formation of NiH(CH3)Cl2 from NiCl2 and CH4 by gas-phase oxidative addition; ωB97X-D3(BJ); Hirshfeld charge on the Ni in the first reactant: 0.41 e; C-H distance (reacting bond in the second reactant): 1.10 Å; C-H Mayer bond order (reacting bond in the second reactant): 1.00; Hirshfeld charge on the C in the second reactant: -0.17 e